DFT results

[DFT-HSE06] TlFeTe2 (C2/c): calculated smallest valence-to-conduction band separation at the same k-point = 1.25 eV, bandgap calculated with spin–orbit coupling (SOC) = 1.15 eV; vs observed: TlFeTe2 (phase not stated): band gap = 0.42 eV (electrical conductivity vs temperature)
[r2SCAN+U] pseudobrookite Fe2TiO5: max. atomic moment = 3.90 μ_B, saturation magnetization = 0.00 T, E(lowest non-FM order) − E(FM) = -116 meV per magnetic atom
[DFT-HSE06] AgSbTeS (R3m): calculated band gap Eg = 0.4 eV
[DFT-r2SCAN] Ti2Nb3Fe10Sn5 (Imm2): shear modulus = 55 GPa, elastic modulus (E) = 146 GPa
[DFT-r2SCAN] Ca3LaAlAs4 (P-43n): enthalpy of formation = -1.4 eV atom⁻¹
[DFT-r2SCAN] InB (C2/m): magnetization M = 0.0 μ_B/atom
[DFT-r2SCAN] Nb3Mn (Immm): shear modulus = 62 GPa, elastic modulus (E) = 168 GPa
[DFT-r2SCAN] Fe2ZnGa3Ge2 (P2_1/c): mean atomic volume = 15 Å^3/atom